ordered Mg$_5$Al$_{0.5}$In$_{1.5}$ [Cm, No. 8] by LDA (remark: doubtful: it includes the strain energy of another functional's geometry) -> energy of mixing ΔE$_{mix}$ (reference states: Mg$_5$In$_2$ and Mg$_5$Al$_2$, both in space group C2/m) 0.607 meV per atom